tetragonal Au₂MnSn [P4/mmm] by r2SCAN -> energy width ΔE of the hyperbolic window 0.00 eV, absorptive part ε_2 of the interband dielectric function averaged from 800 to 2500 nm 45
rhombohedral Y₃Ag₃SbS₈ [R-3m] by r2SCAN -> energy width ΔE of the hyperbolic window 0.29 eV, absorptive part ε_2 of the interband dielectric function averaged from 800 to 2500 nm 0.68
monoclinic LaPt₂Ge₂ [P2₁/m] by r2SCAN -> energy width ΔE of the hyperbolic window 0.00 eV, absorptive part ε_2 of the interband dielectric function averaged from 800 to 2500 nm 35
hexagonal PrPt₅ [P6/mmm] by r2SCAN -> energy width ΔE of the hyperbolic window 0.00 eV, absorptive part ε_2 of the interband dielectric function averaged from 800 to 2500 nm 42
Ca2Ag4Al3 [Cmce] by r2SCAN -> energy width ΔE of the hyperbolic window 0.00 eV, absorptive part ε_2 of the interband dielectric function averaged from 800 to 2500 nm 53
tetragonal Ca₂ScRh₅Si₂ [P4/mbm] by r2SCAN -> energy width ΔE of the hyperbolic window 0.00 eV, absorptive part ε_2 of the interband dielectric function averaged from 800 to 2500 nm 35
orthorhombic Ag₃Zn₅ [Cmmm] by r2SCAN -> energy width ΔE of the hyperbolic window 0.00 eV, absorptive part ε_2 of the interband dielectric function averaged from 800 to 2500 nm 16
hexagonal Sc₃CuAu₂Zn₃ [P-62m] by r2SCAN -> energy width ΔE of the hyperbolic window 0.00 eV, absorptive part ε_2 of the interband dielectric function averaged from 800 to 2500 nm 35
hexagonal SrNi₆Ga₄ [P-6m2] by r2SCAN -> energy width ΔE of the hyperbolic window 0.00 eV, absorptive part ε_2 of the interband dielectric function averaged from 800 to 2500 nm 42
monoclinic Ca₂MgPt₂ [C2/c] by r2SCAN -> energy width ΔE of the hyperbolic window 0.00 eV, absorptive part ε_2 of the interband dielectric function averaged from 800 to 2500 nm 33
rhombohedral Sc₂Ru₃Ga [R-3m] by r2SCAN -> energy width ΔE of the hyperbolic window 0.00 eV, absorptive part ε_2 of the interband dielectric function averaged from 800 to 2500 nm 55
tetragonal Sr₂Pd₃Sn₄Ge [P-4m2] by r2SCAN -> energy width ΔE of the hyperbolic window 0.00 eV, absorptive part ε_2 of the interband dielectric function averaged from 800 to 2500 nm 42
orthorhombic MgIn₂Sn₅ [Imm2] by r2SCAN -> energy width ΔE of the hyperbolic window 0.00 eV, absorptive part ε_2 of the interband dielectric function averaged from 800 to 2500 nm 94
trigonal AgGa₂Al [P3m1] by r2SCAN -> energy width ΔE of the hyperbolic window 0.00 eV, absorptive part ε_2 of the interband dielectric function averaged from 800 to 2500 nm 80
rhombohedral LaPd₄Ga₂Al [R-3m] by r2SCAN -> energy width ΔE of the hyperbolic window 0.00 eV, absorptive part ε_2 of the interband dielectric function averaged from 800 to 2500 nm 35
orthorhombic Zr₄Ni₃Rh [Pmm2] by r2SCAN -> energy width ΔE of the hyperbolic window 0.00 eV, absorptive part ε_2 of the interband dielectric function averaged from 800 to 2500 nm 45
monoclinic Mg₄Pt₂Ga₃ [C2/m] by r2SCAN -> energy width ΔE of the hyperbolic window 0.00 eV, absorptive part ε_2 of the interband dielectric function averaged from 800 to 2500 nm 44
orthorhombic La₃Ni₂Rh₂Ge₄ [Immm] by r2SCAN -> energy width ΔE of the hyperbolic window 0.00 eV, absorptive part ε_2 of the interband dielectric function averaged from 800 to 2500 nm 36
hexagonal Pu [P6₃/mmc] by r2SCAN -> energy width ΔE of the hyperbolic window 0.00 eV, absorptive part ε_2 of the interband dielectric function averaged from 800 to 2500 nm 81
rhombohedral Y₈P₃OSe₄ [R-3m] by r2SCAN -> energy width ΔE of the hyperbolic window 0.00 eV, absorptive part ε_2 of the interband dielectric function averaged from 800 to 2500 nm 14
Y8ZnSe4S3 [R-3m] by r2SCAN -> energy width ΔE of the hyperbolic window 0.00 eV, absorptive part ε_2 of the interband dielectric function averaged from 800 to 2500 nm 25
tetragonal YZr₂Ga₂ [P4/mbm] by r2SCAN -> energy width ΔE of the hyperbolic window 0.00 eV, absorptive part ε_2 of the interband dielectric function averaged from 800 to 2500 nm 35
monoclinic Zn₂Al₅ [C2/c] by r2SCAN -> energy width ΔE of the hyperbolic window 0.00 eV, absorptive part ε_2 of the interband dielectric function averaged from 800 to 2500 nm 56
tetragonal BaPt₂Ga₂ [P4/nmm] by r2SCAN -> energy width ΔE of the hyperbolic window 0.00 eV, absorptive part ε_2 of the interband dielectric function averaged from 800 to 2500 nm 39
tetragonal Cu₂Au₂Sb [P4/mbm] by r2SCAN -> energy width ΔE of the hyperbolic window 0.00 eV, absorptive part ε_2 of the interband dielectric function averaged from 800 to 2500 nm 50
trigonal PdAuBi₂ [P-3m1] by r2SCAN -> energy width ΔE of the hyperbolic window 0.00 eV, absorptive part ε_2 of the interband dielectric function averaged from 800 to 2500 nm 49
hexagonal KNa₁₁ [P6/mmm] by r2SCAN -> energy width ΔE of the hyperbolic window 0.00 eV, absorptive part ε_2 of the interband dielectric function averaged from 800 to 2500 nm 2.1
hexagonal BaPd₂In₉ [P6/mmm] by r2SCAN -> energy width ΔE of the hyperbolic window 0.00 eV, absorptive part ε_2 of the interband dielectric function averaged from 800 to 2500 nm 64
MgNi5As2 [Immm] by r2SCAN -> energy width ΔE of the hyperbolic window 0.00 eV, absorptive part ε_2 of the interband dielectric function averaged from 800 to 2500 nm 42
trigonal LaBi₂O₆ [P-31m] by r2SCAN -> energy width ΔE of the hyperbolic window 0.27 eV, absorptive part ε_2 of the interband dielectric function averaged from 800 to 2500 nm 0.72
tetragonal Y₂NiAu₃Al₄ [P-4m2] by r2SCAN -> energy width ΔE of the hyperbolic window 0.00 eV, absorptive part ε_2 of the interband dielectric function averaged from 800 to 2500 nm 30
tetragonal Rh₂AuGa₂ [P4/mbm] by r2SCAN -> energy width ΔE of the hyperbolic window 0.00 eV, absorptive part ε_2 of the interband dielectric function averaged from 800 to 2500 nm 32